Calculated properties

Compound, Functional, TO phonon frequency at Γ [1/cm], measured
cubic lithium iodide, AM05, 134, zone-centre TO phonon = 144 cm⁻¹ (NaCl structure)